Simulation summary

We ran DFT-PBEsol on PuB2C (R-3m) (+3% biaxial strain in the (10-10) plane) and found that its density of states within about 0.4 eV of the Fermi level is 1.374 states/eV per atom, its spin polarisation near the Fermi level is 81.17 %, its largest spin moment on one atom is 4.372 μB, its energy relative to the unstrained cell is 22.02 meV/atom and its mean in-plane stress, positive in tension is 10.15 GPa.
We ran rev-vdW-DF2 on Mo3VSe8 (P-6m2) and found that its formation energy is -0.7 eV/atom.
We ran optPBE-vdW on C6H4ClN3 (P-1) (remark: doubtful) and found that its mean electron effective mass is 4.03 m_e.
We ran DFT-PBEsol on Cd2BiCl (R3m) and found that its formation energy is -0.2 eV/atom.
When Cs2CuNiCl6 (P-3m1) (on the lattice of Rb2CuNiCl6) is calculated with DFT-HSE06, the net magnetic moment is 0.3 μB/atom.
We ran MS1 on Hf3Zr2MnGaSb2 (Amm2) (spins alternating (001) planes) and found that its density of states within about 0.4 eV of the Fermi level is 0.536 states/eV per atom and its largest spin moment on one atom is 4.006 μB.
When V2Al (I4/mcm) is calculated with PBEsol+DMFT, the largest lasting moment of a d shell in the paramagnet is 0.413 μB, the largest instantaneous moment of a d shell is 1.982 μB and the mass enhancement of the quasiparticles is 1.488.
When Ba2Cd2Sb2O (I4/mmm) (on the lattice of Ba2Sr2Sb2O) is calculated with revTPSS, the density of states within about 0.2 eV of the Fermi level is 0.289 states/eV per atom.